Simulation summary

We ran r²SCAN on the (10-12) face of Co₂NiGa₃ (P-3m1, no. 164) and found that its surface energy is 1.49 J/m2.

We ran r²SCAN on the (221) surface of HfOS (P213) and found that its surface energy is 1.01 J/m2.

We ran r2SCAN+rVV10 on the (010) face of Mg₂CdTe₃ (Cc, no. 9) and found that its surface energy is 0.42 J/m2.

We ran r²SCAN on the (10-12) surface of Li9La2As5 (P63mc) (remark: perhaps lowered by a distortion) and found that its surface energy is 0.82 J/m2.

When the (11-20) face of Li₆LaAs₃ (R3m, no. 160) is calculated with r²SCAN, the surface energy is 0.71 J/m2.

Experimentally, SiO2 (phase not stated) has a mean surface energy of 0.307 J/m² (silica). We ran r²SCAN on the (301) surface of SiO2 (I-42d) (remark: may be polar) and found that its surface energy is 1.83 J/m2.

We ran r²SCAN on the (10-11) face of BaMoO₃ (R-3m, no. 166) and found that its surface energy is 1.21 J/m2.

When the (110) surface of Cd3SeS2 (Cmc21) is calculated with r2SCAN+rVV10, the surface energy is 0.49 J/m2.

We ran r²SCAN on the (010) face of RbAg(NO₃)F (Pnn2, no. 34) and found that its surface energy is 0.17 J/m2.

We ran r²SCAN on the (101) surface of Cu5In3 (Pmm2) and found that its surface energy is 0.87 J/m2.

We ran r²SCAN on the (11-20) surface of Mn2Fe2Co (R3m) and found that its surface energy is 2.09 J/m2.

We ran r²SCAN on the (210) face of aluminum phosphate (AlPO₄) (P-43m, no. 215) and found that its surface energy is 0.76 J/m2.

We ran r²SCAN on the (310) face of ZnHf₂O₅ (Cc, no. 9) and found that its surface energy is 1.31 J/m2.

When the (001) face of ordered CrAs₀.₅P₀.₅ (Pmmn, no. 59) is calculated with r²SCAN, the surface energy is 1.22 J/m2.

We ran r²SCAN on the (331) face of Fe₂MoAl (Fm-3m, no. 225) and found that its surface energy is 2.51 J/m2.

When the (20-21) face of ScNi₅ (P6/mmm, no. 191) is calculated with r²SCAN, the surface energy is 2.18 J/m2.